First-principles data

Calculations on triclinic Ba₃Al₄O₉ (No. 2) (temperature: 300, mass of: Ba, mass: 207.2) with Boltzmann equation in r²SCAN, with Ba's mass set to 207.2 yield a relative coherence contribution to the lattice thermal conductivity at 300 K (BTE, r2SCAN, one element's mass changed) of 14.46 %, a relative weight of four-phonon processes in the scattering of heat-conducting phonons at 300 K after changing the mass of one atomic species (r2SCAN Boltzmann transport) of 9.7 %, a phonon mean free path at 50% cumulative lattice thermal conductivity at 300 K (BTE, r2SCAN, one element's mass changed) of 52.7 nm, a r2SCAN phonon thermal conductivity in the a direction at 300 K from Boltzmann transport theory with one element's mass artificially altered of 2.22 W/mK, a κL along b at 300 K (r2SCAN, phonon BTE, modified mass for one element) of 2.53 W/mK and a lattice thermal conductivity along the c axis at 300 K (BTE, r2SCAN, one element's mass modified) of 2.78 W/mK.

Calculations on tetragonal Be₅PtTe₆ (No. 131) (temperature: 300, mass of: Be, mass: 65.4) with Boltzmann equation in r²SCAN, with Be's mass set to 65.4 yield a relative coherence contribution to the lattice thermal conductivity at 300 K (BTE, r2SCAN, one element's mass changed) of 1.23 %, a relative weight of four-phonon processes in the scattering of heat-conducting phonons at 300 K after changing the mass of one atomic species (r2SCAN Boltzmann transport) of 7.8 %, a phonon mean free path at 50% cumulative lattice thermal conductivity at 300 K (BTE, r2SCAN, one element's mass changed) of 79.6 nm, a r2SCAN phonon thermal conductivity in the a direction at 300 K from Boltzmann transport theory with one element's mass artificially altered of 21.60 W/mK, a κL along b at 300 K (r2SCAN, phonon BTE, modified mass for one element) of 21.60 W/mK and a lattice thermal conductivity along the c axis at 300 K (BTE, r2SCAN, one element's mass modified) of 6.99 W/mK.

Calculations on Os2GeSi2 (Pbcn) (temperature: 300, mass of: Ge, mass: 28.1) with Boltzmann equation in r²SCAN, with Ge's mass set to 28.1 yield a relative coherence contribution to the lattice thermal conductivity at 300 K (BTE, r2SCAN, one element's mass changed) of 5.00 %, a relative weight of four-phonon processes in the scattering of heat-conducting phonons at 300 K after changing the mass of one atomic species (r2SCAN Boltzmann transport) of 5.0 %, a phonon mean free path at 50% cumulative lattice thermal conductivity at 300 K (BTE, r2SCAN, one element's mass changed) of 100.9 nm, a r2SCAN phonon thermal conductivity in the a direction at 300 K from Boltzmann transport theory with one element's mass artificially altered of 6.50 W/mK, a κL along b at 300 K (r2SCAN, phonon BTE, modified mass for one element) of 6.60 W/mK and a lattice thermal conductivity along the c axis at 300 K (BTE, r2SCAN, one element's mass modified) of 9.05 W/mK.

Calculations on orthorhombic ordered Hf₀.₅Zr₀.₅O₂ (No. 65) (temperature: 300, grain: 20, mass of: Hf, mass: 118.7) with Boltzmann equation in r²SCAN, with Hf's mass set to 118.7 yield a relative coherence contribution to the lattice thermal conductivity at 300 K (BTE, r2SCAN, one element's mass changed) of 1.64 %, a relative weight of four-phonon processes in the scattering of heat-conducting phonons at 300 K after changing the mass of one atomic species (r2SCAN Boltzmann transport) of 5.6 %, a phonon mean free path at 50% cumulative lattice thermal conductivity at 300 K (BTE, r2SCAN, one element's mass changed) of 35.7 nm, a r2SCAN phonon thermal conductivity in the a direction at 300 K from Boltzmann transport theory with one element's mass artificially altered of 17.15 W/mK, a κL along b at 300 K (r2SCAN, phonon BTE, modified mass for one element) of 16.74 W/mK and a lattice thermal conductivity along the c axis at 300 K (BTE, r2SCAN, one element's mass modified) of 27.99 W/mK.

Calculations on tetragonal ZnAl₂SiAs₄ (No. 121) (temperature: 300, grain: 20, mass of: Zn, mass: 27.0) with Boltzmann equation in r²SCAN, with Zn's mass set to 27 yield a relative coherence contribution to the lattice thermal conductivity at 300 K (BTE, r2SCAN, one element's mass changed) of 0.28 %, a relative weight of four-phonon processes in the scattering of heat-conducting phonons at 300 K after changing the mass of one atomic species (r2SCAN Boltzmann transport) of 11.7 %, a phonon mean free path at 50% cumulative lattice thermal conductivity at 300 K (BTE, r2SCAN, one element's mass changed) of 505.7 nm, a r2SCAN phonon thermal conductivity in the a direction at 300 K from Boltzmann transport theory with one element's mass artificially altered of 56.77 W/mK, a κL along b at 300 K (r2SCAN, phonon BTE, modified mass for one element) of 56.77 W/mK and a lattice thermal conductivity along the c axis at 300 K (BTE, r2SCAN, one element's mass modified) of 58.56 W/mK.